| compound | space group | case | method | result |
|---|---|---|---|---|
| sulvanite Cu<sub>3</sub>NbTe<sub>4</sub> | #215 | temperature: 600, carriers: electrons, doping: 19 | AMSET, without screening, in r²SCAN with spin-orbit coupling | thermoelectric power from AMSET for 10¹⁹ electrons/cm³ at 600 K -504 uV/K |
| Ba<sub>4</sub>Nb<sub>14</sub>O<sub>23</sub> | #65 | - | DFT-r2SCAN | crystal density 6.83 g/cm³; signed distance to the hull of all other phases (positive above) -2 meV per atom; atomization energy per atom 6.74 eV per atom; Fermi-level density of states 0.24 per eV per atom |